Task: estimate the r2SCAN result for a neutral Sr-site vacancy (V$_{Sr}$) in orthorhombic perovskite SrHfO$_3$ (Pnma) (40-atom host supercell, chemical potentials taken from the elemental phases).
Answer: formation energy 9.75 eV

Task: estimate the SevenNet-0+D3(BJ) (machine-learned potential) result for a neutral In-on-P antisite in In3PAs2 (I-4m2) (under -1.5% of biaxial strain in the (001) plane, 30-atom cell, from the pure elements).
Answer: formation energy 1.52 eV

Task: estimate the PBE+D3(BJ) result for a neutral H interstitial in BiF5 (I4/m) (24-atom cell, Bi-rich).
Answer: formation energy -1.89 eV

Task: estimate the PBEsol result for a neutral Co-on-Si antisite (Co$_{Si}$) (next to 3 Co, 1 Ni and 6 Si) in CoNi$_2$Si$_6$ (P$\bar{3}$m1) (36-atom host supercell, chemical potentials taken from the elemental phases) (remark: doubtful).
Answer: formation energy 1.14 eV

Task: estimate the PBEsol result for a neutral O-site vacancy (V$_{O}$) (site 4 of 4) in Re$_3$MoO$_{12}$ (P4/mmm) (32-atom host supercell, chemical potentials taken from the elemental phases).
Answer: formation energy 3.84 eV

Q: What does r2SCAN give for a neutral Ti-site vacancy (V$_{Ti}$) in normal spinel Mg$_2$TiO$_4$ (Fd$\bar{3}$m) (28-atom host supercell, chemical potentials taken from the elemental phases) (remark: doubtful: it includes the strain energy of another functional's geometry)?
A: The formation energy is 17.14 eV.

Task: estimate the r²SCAN+D3(BJ)-ATM result for a neutral Pd-on-Hf antisite (Pd$_{Hf}$) (site 2 of 2) in D024 HfPd$_3$ (P6$_3$/mmc) (hafnium-rich, 32 atoms/cell) (remark: doubtful: it includes the strain energy of another functional's geometry).
Answer: formation energy 4.56 eV

Q: What does PBE+D3 give for a neutral Cd vacancy (4-fold site) in Cd2PI (P3m1) (36-atom cell, from the pure elements) (remark: doubtful: it includes the strain energy of another functional's geometry)?
A: The formation energy is 1.08 eV.